Calculations on a gallium–phosphorus divacancy in GaP (gallium phosphide) (charge -1, spin 1/2, about Cs symmetry, nucleus: Ga with 4 P at 2.36 to 2.38 Å, 3.71 Å from the atom with the most spin, mean of 2 alike) with r2SCAN on HSE06 geometries (remark: this charge is never the stable one; the isotropic part lacks core polarization; in a test radical the isotropic part was over 25% off the all-electron value) yield an isotropic hyperfine parameter a(⁶⁹Ga) of 28.5 MHz and a ⁶⁹Ga anisotropic hyperfine parameter b (A∥ = a + 2b) of 2.26 MHz.
Calculations on a substitutional N impurity at the O site complexed with a vacancy on the Ga sublattice in monoclinic Ga2O3 (charge +3, spin 1/2, on the Ga site with 4 O at a mean 1.84 Å and the O site with 3 Ga at a mean 1.91 Å, about Cs symmetry, nucleus: Ga with 5 O at 1.89 to 2.04 Å, 3.22 Å from the atom with the most spin) with r2SCAN on HSE06 geometries (remark: the isotropic part lacks core polarization; in a test radical the isotropic part was over 25% off the all-electron value) yield an isotropic hyperfine parameter a(⁶⁹Ga) of 12.1 MHz and a ⁶⁹Ga anisotropic hyperfine parameter b (A∥ = a + 2b) of 1.61 MHz.
With DD-PBE0 on HSE06 geometries, we obtain for a substitutional B impurity at the Ga site complexed with a vacancy on the Ga sublattice in GaN (gallium nitride) (charge -2, spin 1/2, about C1 symmetry, nucleus: Ga with 4 N at 1.94 to 2.00 Å, 3.25 Å from the atom with the most spin) (remark: the isotropic part lacks core polarization) an isotropic hyperfine parameter a(⁶⁹Ga) of -8.27 MHz and a ⁶⁹Ga anisotropic hyperfine parameter b (A∥ = a + 2b) of 0.62 MHz.
Calculations on N on As's site next to a vacancy of Ga in zinc-blende GaAs [F-43m] (charge -1, spin 1, about Cs symmetry, nucleus: Ga with 4 As at 2.44 to 2.47 Å, 2.44 Å from the atom with the most spin, mean of 2 alike) with HSE06 (remark: the isotropic part lacks core polarization) yield an isotropic hyperfine parameter a(⁶⁹Ga) of -24.3 MHz and a ⁶⁹Ga anisotropic hyperfine parameter b (A∥ = a + 2b) of 1.85 MHz.
With DD-PBE0 on HSE06 geometries, we obtain for Li on Zn's site next to a vacancy of O in InGaZnO4 [P2/m] (Ga and Zn ordered in rows, charge 0, spin 1/2, on the O site with 3 In and 1 Zn at a mean 2.12 Å, about Cs symmetry, nucleus: Ga with 5 O at 1.86 to 2.14 Å, 3.61 Å from the atom with the most spin, mean of 2 alike) (remark: this charge is never the stable one; the isotropic part lacks core polarization) an isotropic hyperfine parameter a(⁶⁹Ga) of 59.8 MHz and a ⁶⁹Ga anisotropic hyperfine parameter b (A∥ = a + 2b) of 1.59 MHz.
With DD-PBE0 on HSE06 geometries, we obtain for a substitutional Ga impurity at the Ti site in rutile TiO2 [P42/mnm] (charge 0, spin 1/2, about C1 symmetry, nucleus: Ga with 6 O at 1.93 to 2.04 Å, part of the defect, 2.04 Å from the atom with the most spin) (remark: the isotropic part lacks core polarization) an isotropic hyperfine parameter a(⁶⁹Ga) of -54.5 MHz and a ⁶⁹Ga anisotropic hyperfine parameter b (A∥ = a + 2b) of -0.63 MHz.
Calculations on a substitutional Ga impurity at the Si site complexed with a substitutional N impurity at the O site in alpha-quartz SiO2 [P3221] (charge -1, spin 1/2, about C1 symmetry, nucleus: Ga with 3 O at 1.81 Å and 1 N at 1.87 Å, part of the defect, 1.87 Å from the atom with the most spin) with PBEsol on HSE06 geometries (remark: the isotropic part lacks core polarization) yield an isotropic hyperfine parameter a(⁶⁹Ga) of -126 MHz and a ⁶⁹Ga anisotropic hyperfine parameter b (A∥ = a + 2b) of 3.91 MHz.